The band of the Si-N stretch of NH2 bonded to Si (one mode per cell) at the reacting site after the step N-H* + SiMe3Cl → N-SiMe2Cl* + CH4 on β-Si3N4(0001) with NH2 and NH coverages of 6.0 and 6.0 nm⁻² (1.5 nm² cell) was studied in rev-vdW-DF2 (remark: such values missed their lab check in r2SCAN+rVV10; the product may have lower forms), where its harmonic wavenumber equals 824 cm^-1.
Within rev-vdW-DF2, the band of the O-H stretch of hydrogen-bonded OH bonded to Si (the highest in wavenumber of 3 such; one mode per cell) at the reacting site after the step O-H* + SiMe3(OMe) → O-SiMe2(OMe)* + CH4 on amorphous SiO2 with 4.1 OH per nm² (1.5 nm² cell) (remark: such values missed their lab check in r2SCAN+rVV10; one small patch, and a learned potential made the glass; the product may have lower forms) is found to have a harmonic wavenumber of 3318 cm^-1.
Within r²SCAN+rVV10, the band of the bend of OH bonded to two Al (the highest in wavenumber of 3 such; one mode per cell) at the reacting site before the step O-H* + SiPh(OMe)3 → O-SiPh(OMe)2* + MeOH on hydroxylated (0001) surface of α-Al2O3 at a bridging OH coverage of 15.3 nm⁻² (1.4 nm² cell) (remark: such values missed their lab check in r2SCAN+rVV10) is found to have a harmonic wavenumber of 931 cm^-1 and a vibrational wavenumber in the harmonic approximation with hydrogen exchanged for deuterium of 706 cm^-1.
Within r²SCAN+rVV10, the band of the bend of CH bonded to two C and O (mixed with the C-C stretch of CH3 bonded to C; the lower in wavenumber of 2 such; one mode per cell) at the reacting site after the step AlMe2(OiPr) → AlMe(OiPr)* + Me* on clean Mo(110) (1.1 nm² cell) (remark: such values missed their lab check in r2SCAN+rVV10; the product may have lower forms) is found to have a harmonic wavenumber of 1301 cm^-1.
Within hybrid DFT (HSE06), a substitutional Mg atom in alpha-Ge (at the measured lattice, charge -2, Td symmetry, local vibrational mode: the only one, 3-fold degenerate) (remark: the cell may be too small) is found to have an ω_harm (64-site cell, 1 k-point) of 373 cm^-1.
Within r²SCAN+rVV10, a gain peak (mostly the Si-H stretch of SiH bonded to three Si; the higher in wavenumber of 2 such) in the infrared difference spectrum (after less before, reacting groups only, field normal to the surface, 20 cm-1 line width) of the step Si-H* + Hf(NEt2)4 → Si-Hf(NEt2)3* + HNEt2 on H-saturated Si(100)-2×1 (two H per dimer, one on each Si) (1.2 nm² cell) (remark: the product may have lower forms) is found to have a harmonic wavenumber of 2188 cm^-1.
Within r²SCAN+rVV10, the band of the rock of CH3 bonded to Si (the highest in wavenumber of 3 such; 2 modes per cell) at the reacting site after the step SiMe2(NMe2)2 → SiMe2(NMe2)* + NMe2* on bare monoclinic HfO2(-111) (1.3 nm² cell) (remark: such values missed their lab check in r2SCAN+rVV10; the product may have lower forms) is found to have an intensity-weighted average harmonic wavenumber of 836 cm^-1 and a vibrational wavenumber in the harmonic approximation with hydrogen exchanged for deuterium of 708 cm^-1.
Within DFT-PBEsol, the band of the rock of SiH2 bonded to two O (mixed with the skeletal bend at SiH2 bonded to two O; one mode per cell) at the reacting site after the step O-SiH3* + H2O → O-SiH2(OH)* + H2 (earlier: SiH3(NiPr2) binds at O-H and loses NiPr2 as HNiPr2) on a-InGaZnO4 (6.9 OH/nm²) (1.2 nm² cell) (remark: such values missed their lab check in r2SCAN+rVV10; one small patch, and a learned potential made the glass; the product may have lower forms) is found to have a harmonic wavenumber of 703 cm^-1.
Within rev-vdW-DF2, the band of the rock of CH3 bonded to N (the 3rd highest in wavenumber of 3 such; one mode per cell) at the reacting site before the step NMe2* + H* → HNMe2 (earlier: HNMe2 dissociates at a bond to H) on clean Ir(111) (1.0 nm² cell) (remark: such values missed their lab check in r2SCAN+rVV10) is found to have a harmonic wavenumber of 1043 cm^-1.
Within RPBE at r²SCAN's lattice, the N-N pair (N_O–N_O) in cubic Y2O3 (Ia-3) (charge +1, C2 symmetry, local vibrational mode: the only one, mainly a stretch of N-N) (remark: its lab check passed, but had no case like this) is found to have a harmonic wavenumber of 1050 cm^-1.
The band of the antisymmetric Hf-Cl stretch of Cl bonded to Hf (one mode per cell) at the reacting site after the step S-H* + HfCl4 → S-HfCl3* + HCl on zinc-blende ZnS(110) slab bearing two intact H2S, one SH and one H for every three surface Zn atoms (1.2 nm² cell) was studied in rev-vdW-DF2 (remark: the product may have lower forms), where its harmonic wavenumber equals 336 cm^-1.
Within r²SCAN+rVV10, the band of the antisymmetric N-H stretch of NH2 bonded to two Ru (one mode per cell) at the reacting site before the step NH2* → NH* + H* (earlier: NH2 is adsorbed alone) on bare Ru(0001) (1.0 nm² cell) (remark: such values missed their lab check in r2SCAN+rVV10) is found to have a harmonic wavenumber of 3492 cm^-1, a ν_anh (Morse estimate) of 3324 cm^-1 and a vibrational wavenumber in the harmonic approximation with hydrogen exchanged for deuterium of 2574 cm^-1.
Within DFT (r2SCAN), B on C's site next to Mg on C's site in C (Fd-3m) (charge 0, Cs but nearly C3v symmetry, local vibrational mode: the 2nd highest of 2) is found to have a harmonic wavenumber of 1378 cm^-1 and a harmonic wavenumber ν̃ after ¹¹B → ¹⁰B isotope substitution of the defect boron atom of 1400 cm^-1.
The band of the N-H stretch of hydrogen-bonded NH bonded to Ga and Hf (one mode per cell) at the reacting site after the step N-H* + HfCl4 → N-HfCl3* + HCl on GaN(10-10) fully covered with Ga–NH2 and N–H groups (one adsorbate per top-layer Ga or N) (1.0 nm² cell) was studied in rev-vdW-DF2 (remark: the product may have lower forms), where its harmonic wavenumber equals 3116 cm^-1.
Within DFT-PBEsol, the band of the Cu-O stretch of O bonded to three Cu and Hf (mixed with the symmetric Hf-O stretch of O bonded to three Cu and Hf; the higher in wavenumber of 2 such; one mode per cell) at the reacting site after the step HfCl4 → HfCl3* + Cl* on clean Cu2O(111) slab (1.2 nm² cell) (remark: such values missed their lab check in r2SCAN+rVV10; another termination may be more stable; the product may have lower forms) is found to have a harmonic wavenumber of 712 cm^-1.
Within DFT (r2SCAN), the Si-vacancy pair (Si_Ge–V_O) in tetragonal GeO2 (charge 0, C2v symmetry, local vibrational mode: the highest of 2, mainly a stretch of O-Si) (remark: its lab check passed, but had no case like this) is found to have a harmonic wavenumber of 929 cm^-1, a harmonic wavenumber for ²⁸Si → ³⁰Si isotopic substitution at the Si atom of the defect of 925 cm^-1 and a ¹⁸O-labelled mode wavenumber in the harmonic approximation (label replacing one ¹⁶O at 1.67 Å from the Si of the defect) of 896 cm^-1.